Simulation summary

Task: estimate the RPBE result for Si diffusion along the (10-12)[1-210] symmetric tilt grain boundary in hcp Ru (remark: the same calculation in r2SCAN missed its lab check).
Answer: segregation energy from the energetically most favorable site in bulk ruthenium (negative if exothermic) -1.00 eV